DFT results

formula & space group & theory & computed band gap [eV] \\
\hline
monoclinic CaC$_{2}$-II & - & optB88-vdW & 1.88 \\
GaAl3 & C2/m & HSE12s+SOC & 0.00 \\